## hcp Ag [P6_3/mmc]
LDA results
density of states within about 0.4 eV of the Fermi level: 0.280 states/eV per atom

## AuBa2Cu [Pmc2_1], point defect Zn_Au, substituted fraction x = 1/8
optB88-vdW results
density of states within about 0.4 eV of the Fermi level: 0.652 states/eV per atom

## C4Ge3Si7 [P1], point defect V_Si^{×} (site 6 of 7), supercell of 28 atoms
HSE06 results
remark: doubtful: the cell, or its vacuum, may be too small for this result
density of states within about 0.4 eV of the Fermi level: 0.154 states/eV per atom

## Mo2NbTe8W [P-6m2], point defect Se_Te (site 1 of 4), substituted fraction x = 1/32
optB86b-vdW results
remark: doubtful: the cells may differ in a second way, such as a distortion that only some of them made, so their differences needn't come from the stated change
density of states within about 0.4 eV of the Fermi level: 0.339 states/eV per atom

## HfFe4Al [F-43m]
r2SCAN+rVV10 results
density of states within about 0.4 eV of the Fermi level: 0.715 states/eV per atom
spin polarisation near the Fermi level: -17.67 %
largest spin moment on one atom: 2.200 μB

## HfMoN [P3m1]
SCAN results
density of states within about 0.4 eV of the Fermi level: 0.350 states/eV per atom

## MgScZn3 [P21/m]
HSE12 results
density of states within about 0.4 eV of the Fermi level: 0.339 states/eV per atom

## Cu3Au-type CrPt3, point defect Ta_Pt, substituted fraction x = 1/24
v2-sregTM results
density of states within about 0.4 eV of the Fermi level: 0.959 states/eV per atom
spin polarisation near the Fermi level: 50.39 %
net spin moment of the cell: 23.81 μB
largest spin moment on one atom: 2.927 μB

## AuZn5 [P-62m], point defect Al_Zn (next to 3 Au and 9 Zn), 20% Al doping
r2SCAN results
density of states within about 0.4 eV of the Fermi level: 0.161 states/eV per atom

## AuSiSr [P-3m1]
LDA results
density of states within about 0.4 eV of the Fermi level: 0.632 states/eV per atom

## B2 rhodium aluminide, substitutional Bi impurity at the Al site, on 1 of 16 sublattice sites
HSEsol results
density of states within about 0.4 eV of the Fermi level: 0.350 states/eV per atom

## AlCo2Fe [Fm-3m], point defect Ru_Co, 12.5% Ru doping
r2SCAN results
density of states within about 0.4 eV of the Fermi level: 0.402 states/eV per atom
spin polarisation near the Fermi level: -5.30 %
net spin moment of the cell: 19.26 μB
largest spin moment on one atom: 2.981 μB

## Ga6MgZn [P4/mmm], point defect H_i^{×}, supercell of 32 atoms
PBEsol results
density of states within about 0.4 eV of the Fermi level: 0.349 states/eV per atom

## Hf3NZn3 [Fd-3m], point defect Se_N, substituted fraction x = 1/4
PBEsol results
density of states within about 0.4 eV of the Fermi level: 0.563 states/eV per atom

## HfCuZn [P31m]
SCAN+rVV10 results
density of states within about 0.4 eV of the Fermi level: 0.560 states/eV per atom

## AlFe [Pm-3m], point defect Ir_Al, substituted fraction x = 1/16
BLYP results
density of states within about 0.4 eV of the Fermi level: 1.122 states/eV per atom
spin polarisation near the Fermi level: -46.54 %
net spin moment of the cell: 10.18 μB
largest spin moment on one atom: 0.732 μB

## Al8NiZr2 [P4/mmm]
optB88-vdW results
density of states within about 0.4 eV of the Fermi level: 0.379 states/eV per atom

## YNi3Tl2 [Cmmm]
PBEsol results
density of states within about 0.4 eV of the Fermi level: 0.906 states/eV per atom

## N6TaZr5 [Pm]
HSE06 results
density of states within about 0.4 eV of the Fermi level: 0.253 states/eV per atom

## Mo6Ta [R-3], point defect Pb_Ta, substituted fraction x = 1/5
HSE06 results
density of states within about 0.4 eV of the Fermi level: 0.441 states/eV per atom

## Au5Ti3 [P4/mmm], point defect Nb_Ti (next to 10 Au), 16.7% Nb doping
LDA results
density of states within about 0.4 eV of the Fermi level: 0.950 states/eV per atom
net spin moment of the cell: 0.001 μB
largest spin moment on one atom: 0.000 μB

## Ag3GeS4 [I-42m], neutral Ge vacancy, 32-atom cell
r2SCAN results
density of states within about 0.4 eV of the Fermi level: 0.623 states/eV per atom

## CaCu2Si [P63/mmc], Pt substituting for Cu, 1 in 16
optB88-vdW results
density of states within about 0.4 eV of the Fermi level: 0.363 states/eV per atom

## CaLaAl2Si2 [C2/m]
r2SCAN+SOC results
density of states within about 0.4 eV of the Fermi level: 0.411 states/eV per atom